DFT results

MgBe2N2 (P-3m1), (10-12) surface, ending in N over Be | DFT (r2SCAN) | surface energy 1.83 J m⁻²